Calculated properties

Task: estimate the MACE-MPA-0 (machine-learned potential) result for ordered Cd0.5Zn0.5S (P-4m2, #115) (-4.5% strain applied along the [100] axis).
Answer: lowest q = 0 optical phonon frequency ν_opt (minus sign if imaginary) 64.07 1/cm

Q: What does PBE give for Si2Ta (I4/mmm, #139) (remark: doubtful: differences from other cells or methods may come from unequal k-meshes, smearings or other settings)?
A: The lowest q = 0 optical phonon frequency ν_opt (minus sign if imaginary) is 260.4 1/cm.

Q: What does PBE give for ordered Zr0.5Ti0.5O2 (I-4m2, #119) (+3% strain along the [001] axis, no transverse cell relaxation)?
A: The lowest q = 0 optical phonon frequency ν_opt (minus sign if imaginary) is -186.6 1/cm.

Task: estimate the MACE-MPA-0 (machine-learned potential) result for CoCuFe2 (Pmmm, #47).
Answer: lowest q = 0 optical phonon frequency ν_opt (minus sign if imaginary) 101.2 1/cm

Task: estimate the PBE+D3(BJ) result for a free-standing 2D crystal of ordered In0.5Ga0.5Te.
Answer: lowest q = 0 optical phonon frequency ν_opt (minus sign if imaginary) 33.38 1/cm

Q: What does PBEsol give for a sheet of HfSe2?
A: The lowest q = 0 optical phonon frequency ν_opt (minus sign if imaginary) is 96.19 1/cm.

Task: estimate the PET-OMat-S (machine-learned potential) result for FeNi2O6Te (R3, #146) (remark: not the ground state).
Answer: lowest q = 0 optical phonon frequency ν_opt (minus sign if imaginary) 145.7 1/cm

Task: estimate the PET-OMat-S+D3(BJ) (machine-learned potential) result for ordered InTe0.25Se0.5S0.25 (P3m1, #156).
Answer: lowest q = 0 optical phonon frequency ν_opt (minus sign if imaginary) 17.38 1/cm

Q: What does PBEsol give for Al3N6Sc2Y (Cm, #8)?
A: The lowest q = 0 optical phonon frequency ν_opt (minus sign if imaginary) is 141.4 1/cm, the mean high-frequency relative permittivity is 6.182 and the long-wavelength index of refraction (isotropic average) is 2.486.

Task: estimate the SevenNet-0 (machine-learned potential) result for Co2CuRu (Cm, #8).
Answer: lowest q = 0 optical phonon frequency ν_opt (minus sign if imaginary) 96.13 1/cm

Task: estimate the PBEsol result for GeN2OSi (Cm, #8).
Answer: lowest q = 0 optical phonon frequency ν_opt (minus sign if imaginary) 209.4 1/cm, mean high-frequency relative permittivity 3.721 and long-wavelength index of refraction (isotropic average) 1.929

Task: estimate the PBEsol result for tetragonal OSZr (P4/nmm, #129) (+1% strain applied along the [110] axis).
Answer: lowest q = 0 optical phonon frequency ν_opt (minus sign if imaginary) 167.2 1/cm